V<sub>3</sub>CaO<sub>8</sub> [C2/m] by r2SCAN+U+rVV10 (remark: the magnetic order is undecided) -> maximum local moment m<sub>max</sub> 0.77 μ_B, net magnetization 0.07 T, E(lowest non-FM order) − E(FM) 0.0 meV per magnetic atom
NH<sub>4</sub>HCO<sub>2</sub> [Pc], (11-1) face by r2SCAN+rVV10 -> surface energy 0.27 J m-2
Pd<sub>3</sub>CaP<sub>2</sub> [C2/m] by HSE06 with spin-orbit coupling -> calculated VBM–CBM gap 0.00 eV
GeSi<sub>7</sub> [P1] by r2SCAN -> net magnetic moment μ 0.00 μB/atom